First-principles data

| compound | functional | energy referenced to the fully relaxed bulk binaries [meV per cation] |
|---|---|---|
| +1%-strained Al$_{36}$Ga$_{12}$N$_{48}$ containing Sn as an impurity | HSE (32% exact exchange) | 6 |
| C in Al38Ga6In4N48 at −1% strain | HSE (32% exact exchange) | 66 |
| +1%-strained Al$_{48}$N$_{48}$ containing Se as an impurity | HSE (32% exact exchange) | -2 |
| C in Al33Ga13B2N48 at −2% strain | HSE (32% exact exchange) | 124 |
| −0.8%-strained Al$_{12}$Ga$_{33}$In$_{3}$N$_{48}$ containing C as an impurity | HSE (32% exact exchange) | 46 |
| +2%-strained Al$_{32}$Ga$_{12}$In$_{4}$N$_{48}$ containing C as an impurity | HSE (32% exact exchange) | 58 |
| C-doped Al$_{34}$Ga$_{6}$In$_{8}$N$_{48}$ | HSE (32% exact exchange) | 86 |
| Sn-doped Al$_{29}$Ga$_{19}$N$_{48}$ | HSE (32% exact exchange) | 11 |
| S-doped Al$_{41}$In$_{7}$N$_{48}$ | HSE (32% exact exchange) | 75 |
| Si in Al35Ga10B3N48 at +1% strain | HSE (32% exact exchange) | 114 |
| +1%-strained Al$_{12}$Ga$_{36}$N$_{48}$ containing O as an impurity | HSE (32% exact exchange) | 2 |
| +2%-strained Al$_{44}$Ga$_{2}$In$_{2}$N$_{48}$ containing C as an impurity | HSE (32% exact exchange) | 36 |